DFT results

ordered AlSb₀.₁₂₅As₀.₈₇₅ (F4̄3m), F on the Sb site, chemically ordered alloy, elemental reservoirs (Δμ_i = 0 for all species) by rev-vdW-DF2 with HSE06 band edges (remark: not checked against measurements) -> defect formation energy at mid-gap -2.68 eV, preferred defect charge q with the electron chemical potential at mid-gap 0.00 e
reaction Ru(EtCp)2* → Ru(EtCp)* + (EtCp)* on Ru(0001) precovered with 7.5 CO per nm², 1.59 nm² of surface per periodic cell by harmonic transition-state theory on r2SCAN+rVV10//rev-vdW-DF2 (remark: the same calculation in rev-vdW-DF2 missed its lab check on clean surfaces' barriers; DFT didn't follow the whole path; may be too fast, as any rise to the separated fragments isn't counted) -> decadic logarithm of the forward rate coefficient in s⁻¹ at 200 °C -0.4, decadic logarithm of the forward rate coefficient in s⁻¹ at 300 °C 1.9, decadic logarithm of the forward rate coefficient in s⁻¹ at 400 °C 3.5
pre-reactive complex of the abstraction GeCl₂ + SiCl₃ → GeCl + SiCl₄ in the gas phase, spin doublet by PW6B95-D3(BJ)//ωB97X-D3(BJ) (remark: not checked against measurements) -> relative enthalpy at 298 K (vs. separated reactants) -99.8 kJ mol⁻¹
Si-doped GaAlAs₂ (P-4m2, 1.56% of As sites substituted, 3.4×10²⁰ cm⁻³), long-range-ordered alloy, regularly spaced neutral dopants, constrained to the pristine r2SCAN cell, no SO coupling by LAK on r2SCAN geometries (remark: the same calculation in HSE06 missed its lab check) -> computed energy gap change of the dopant-free host with an equal number of holes in a homogeneous neutralizing background 0.004 eV, optical gap widening in a charged cell of the undoped host with as many holes and a uniform negative background 0.156 eV, conductivity effective mass of the undoped host with an equal hole concentration in jellium 0.484 m_e, unscreened plasma frequency ħω_p (undoped host, same hole density, compensating jellium) 0.988 eV
(100) facet of LiF, ligand transfer F* + Ga(CH3)3 → CH3* + GaF(CH3)2, which hands CH3 to a top Li atom (originally bonded to 5 F), simulation cell with a 1.18 nm² cross-section parallel to the surface by HSE06-D3(BJ)//r2SCAN+rVV10 (remark: not checked against measurements) -> energy of adsorption before the reaction step (negative if bound) -0.95 eV
HCOOH adsorbed on Mo(321) precovered with 3.0 (CH3)3CN per nm², 1.67 nm² cell by r2SCAN+rVV10//rev-vdW-DF2 (remark: the same calculation in rev-vdW-DF2 missed its lab check on clean surfaces; the layer rearranges into a lower form than its reference; the search may have missed a lower arrangement of the layer) -> ΔE_ads (negative for stable adsorption) -1.69 eV
gas-phase dissociation Si(OMe)3(Me-amd) → Si(OMe)3 + Me-amd, Me-amd: N,N'-dimethylacetamidinato by r2SCAN-D4//ωB97X-D3(BJ) (remark: not checked against measurements) -> bond dissociation energy at 0 K 4.03 eV
α-cristobalite SiO₂(101) at a single-silanol coverage of 4.9 groups/nm², etch step (*O)3SiCl + HCl(g) + H2O(g) → (*O)2SiCl2 + *OH + H2O(g) (HCl breaking the Si-O back bond, with H2O as the proton's relay), computational cell spanning 1.63 nm² in the surface plane by transition-state theory on RPBE//r2SCAN+rVV10 (remark: r2SCAN+rVV10 missed its lab check on barriers; a higher saddle may lie on the way; a lower path may exist; a proton is already shared or passed in the adsorbed state) -> log10 of the rate constant in s⁻¹ for reaction from the adsorbed state at 25 °C -25.9, log10 of the rate constant in s⁻¹ for reaction from the adsorbed state at 250 °C -8.9
C54 TiSi₂(001)/bilayer-graphene coincidence interface with C at a substitutional Si site, solute density 1 per 0.59 nm², commensurate at 1:4 surface cells, rotated through 0.1°, graphene lattice strained by -2.8% and -3.4%, axes labelled so a < b < c by RPBE+D4 (remark: not checked against measurements; an idealized interface, with no sites tried inside the graphene) -> segregation energy from its most stable form, off the lattice sites beside an empty Si site, in bulk TiSi2 (negative if bound) (most stable site) -2.32 eV
the aqueous oxidation of the Si-H bond of SiH3-H by H2O2 with F⁻, 3 further explicit waters, etchant at 1 mol/L, its parts already together, multistep oxidation by ωB97M-V/C-PCM//B3LYP-D4 (remark: this method missed its lab check) -> G_rel of the reactant complex (RC) at 25 °C, with the infinitely separated reactants set to zero 24.8 kJ mol⁻¹, free energy of TS1 with respect to the isolated reactants at 25 °C (Si–O formation with 2 H transfers) 69.8 kJ mol⁻¹, G(adduct intermediate) − G(separated reactants) at 25 °C 69.0 kJ mol⁻¹, Gibbs energy at 25 °C of the second activated complex (formation of H–O, scission of Si–H and O–O, transfer of hydrogen) taking the separated reactants as zero 118.1 kJ mol⁻¹, ΔG_PC relative to isolated reactants (T = 25 °C) -402.3 kJ mol⁻¹
the reaction Si2Cl6* → 2 SiCl3* on Si-terminated CoSi2(111) precovered with 8.1 Cl per nm², 1.12 nm² cell by r2SCAN+rVV10//rev-vdW-DF2 (remark: the same calculation in rev-vdW-DF2 missed its lab check on clean surfaces' barriers; the barrier may be too high, as the path starts above the reactants' lowest state; the layer rearranges into a higher form than its reference, and a lower one may exist; only an estimate, as no saddle converged; the clean surface's value is doubtful; further bonds break past the saddle) -> difference in gas-referenced transition-state energy between the covered and clean surfaces (covered − clean) 4.49 eV
Mg-substituted GaAlAs₂ (P-4m2, 12.5% of the Al sublattice, dopant concentration 1.4×10²¹ cm⁻³), long-range-ordered alloy, regularly spaced neutral dopants, constrained to the pristine r2SCAN cell, no SO coupling by r2SCAN meta-GGA (remark: the same calculation in HSE06 missed its lab check) -> computed shift in bandgap energy from the undoped to the doped crystal (host-like band edges) -0.037 eV
one Br atom on free-standing monolayer H-phase WSe₂ with the closest cross-face pair of Se vacancies, at the TS for diffusion through the layer by rev-vdW-DF2 on r2SCAN+rVV10 geometries (remark: bonds of the sheet break open; new bonds form within the sheet; an electronic state is unsure) -> total spin moment M_s 1 Bohr magnetons
a-In–Ga–Zn–O with cation ratio In:Ga:Zn = 3:1:1, O atom (bonded to 3 In and 1 Ga; 3.71 Å from the defect) at interstitial H (charge +1; as a hydroxyl; nearest metals In at 2.4 Å, Zn at 2.6 Å, In at 2.6 Å, In at 2.9 Å and Ga at 3.0 Å) by r2SCAN meta-GGA (remark: not checked against measurements; a learned potential made the glass; without the cell's charged background, about 0.2 eV higher per unit of positive charge; with the core hole its sign may differ) -> O 1s XPS binding energy shift (initial-state approximation) referenced to the mean of all O sites in the defect-free film 0.76 eV, initial-state O 1s core-level binding energy shift relative to the same atom in the defect-free structure 0.48 eV
dissociation of adsorbed Ta(CH₃)₂(NH)Cl to adsorbed Ta(CH₃)(NH)Cl and CH₃ on N-terminated ε-TaN(101̄1) by harmonic transition-state theory on r2SCAN+rVV10//rev-vdW-DF2 (remark: the same calculation in rev-vdW-DF2 missed its lab check on barriers) -> decadic logarithm of the forward rate coefficient in s⁻¹ at 200 °C 6.2, decadic logarithm of the forward rate coefficient in s⁻¹ at 300 °C 7.5, decadic logarithm of the forward rate coefficient in s⁻¹ at 400 °C 8.4, log10 of the reverse rate constant in s⁻¹ at 300 °C, per site at unit coverages 0.7
the reaction SiF* → F* + Si* on Ir(100) by RPBE//rev-vdW-DF2 (remark: not checked against measurements) -> reaction energy relative to isolated adsorbed species, without coadsorbate interactions 1.87 eV
aqueous conversion of [Sr(C3H2O4)(OH)(H2O)5]⁻ (roughly dodecahedral, singlet, ligand bound by 2 carboxyl O) to [Sr(C3H2O4)(OH)(H2O)4]⁻ (capped trigonal prismatic, singlet, ligand bound by 2 carboxyl O), balanced by liquid water; ligand, in any protonation state: malonate by r2SCAN-D4/SMD//B3LYP-D4 with no outer waters (remark: not checked against measurements) -> standard Gibbs energy change at 25 °C -2.8 kJ mol⁻¹
clean hexagonal La₂O₃(0001), gain peak (mostly the antisymmetric C-H stretch of CH3 bonded to N; the lower in wavenumber of 2 such) in the infrared difference spectrum (after less before, reacting groups only, field normal to the surface, 20 cm-1 line width) of the step SiMe3(NMe2) → SiMe3* + NMe2*, cell covering 1.2 square nanometres by r2SCAN+rVV10 (remark: such values missed their lab check in r2SCAN+rVV10; the product may have lower forms) -> band position (harmonic approximation) 2953 cm^-1
substitutional In on an Hf site near the amorphous HfO₂/amorphous InGaZnO₄ interface, at a depth of 0.4 Å in amorphous HfO₂ from interface 1, 6-fold coordinated by O by r2SCAN meta-GGA (remark: one site in one model; includes a wider rearrangement of the stack; involves a charge at which the stack's own anions bond to each other; not converged with the cell's size; the same calculation in HSE06 missed its lab check) -> effective correlation energy U_eff at charge state 0 -0.27 eV
monolayer PtS2 on a polar monolayer of α-In2Se3-type Al2Te3, 2×2 on √3×√3 cells, rotated by 30°, the polar layer strained to fit, the polar layer's dipole towards PtS2, which lies on its fourfold side by r2SCAN+rVV10 (remark: not checked against measurements; rough, as the gap is nearly or fully closed) -> layer-layer binding energy 13.51 meV/Å², vertical distance between the nearest atomic planes of adjacent layers 3.590 Å, electrostatic potential step ΔV (upper minus lower vacuum) 1.169 V, areal density of electrons transferred from the polar layer to PtS₂ 6.87 ×10¹² cm⁻²
anatase TiO₂ supercell of 16 formula units containing 3 substitutional B (Ti site) and 1 interstitial B, lowest-energy configuration found, zero stress, space group P1, axes of the ideal anatase cell with a ≤ b by r2SCAN+rVV10 (remark: not checked against measurements) -> cell length a 3.801 Å, b 3.817 Å, unit-cell dimension c 9.288 Å, volume per formula unit 33.66 Å^3, max. cell-angle deviation from 90° 1.6 deg
w-aluminium nitride, Li on the Al site, charge -1, spin 1/2, about C3v symmetry, nucleus: Al with 4 N at 1.87 to 1.91 Å, 1.89 Å from the atom with the most spin, mean of 3 alike by PBEsol on HSE06 geometries -> aluminum-27 nuclear quadrupole coupling eQV_zz/h 5.29 MHz, site spin magnetisation (Voronoi-cell integration) -0.001 electrons
clean (111) surface of Cu₂O, C atom (in C5HF6O2; bonded to H and 2 C) of reacted hexafluoroacetylacetone (enol) (split into C5HF6O2 (on Cu) and H (on O)), adsorbed at a surface density of 0.81 × 10¹⁴ per cm² by r2SCAN ΔSCF on r2SCAN+rVV10 geometries (remark: its lab check passed, but had no case like this; another termination may be more stable; the surface is metastable, as it has a lower form; includes a rearrangement of the slab; other products may be lower; less sure, as electrons probably drifted into a level that the hole pulls down) -> C 1s binding energy (referenced to the vacuum level of the adsorbate-free surface, calibrated to one measured line) 289.68 eV
amorphous In-Zn oxide (In:Zn = 1:5), O atom (bonded to 1 In and 3 Zn at 1.98 to 2.17 Å), defect-free, quenched sample 3 by r2SCAN with semicore states (remark: such values missed their lab check; a learned potential made the glass) -> ¹⁷O quadrupolar coupling constant C_Q 1.31 MHz